Task: estimate the PBE result for a (110) slab of indium antimonide (about 12 Å thick).
Answer: calculated direct gap Eg,dir 0.638 eV

Task: estimate the HSE06@PBE result for rock-salt zinc oxide.
Answer: calculated direct gap Eg,dir 3.438 eV
Experiment gives ZnO (P63mc) a band gap of 3.34 eV.